DFT results

When rhombohedral CsErS₂ (R3̄m) is calculated with WC, the total magnetic moment per atom is 0.75 μB/atom.

When gamma′-Pt₃Al (under uniaxial strain of -2.25% in the [111] direction, other dimensions fixed) is calculated with r2SCAN (remark: without LO-TO splitting), the maximum zone-center phonon frequency (no LO-TO splitting) is 237 cm^-1.